Computed values

Formula; System; Functional; Remark; Highest harmonic wavenumber of the defect's atoms, with the host held [cm-1]; Bader charge of that Cl [e]
amorphous InGaZnO4 (quenching rate = 3 K/ps) with one O atom replaced by Cl; charge -1, as a chloride ion, with two electrons trapped near it, with Cl bonded to In at 2.47 Å, Ga at 2.57 Å; r2SCAN meta-GGA; "a learned potential made the glass; the ion has left its site, so it's more like an interstitial near a neutral vacancy; in a larger cell the conduction band may take its electrons"; 284; -0.67